Calculated properties

Task: estimate the r²SCAN result for a neutral H vacancy in KCuH2 (I-42d) (32-atom cell).
Answer: total magnetization of the cell 1 μB and highest spin magnetic moment among all atomic sites 0.069 μB

Task: estimate the PBEsol+D3 result for a lanthanum-for-barium substitution in BaSF (C2/m, monoclinic) (1 out of 8).
Answer: total magnetization of the cell 1 μB and highest spin magnetic moment among all atomic sites 0.256 μB

Task: estimate the PBEsol+SOC result for a phosphorus-for-oxygen substitution in SrLa2O4 (Fd-3m, cubic) (1 out of 16).
Answer: total magnetization of the cell 0.998 μB, highest spin magnetic moment among all atomic sites 0.307 μB and maximum absolute local orbital moment 0.007 μB

Q: What does vdW-DF2 give for an antimony-for-tin substitution in Cs2SnCl3Br (I4mm, tetragonal) (1 out of 5)?
A: The total magnetization of the cell is 1 μB and the highest spin magnetic moment among all atomic sites is 0.496 μB.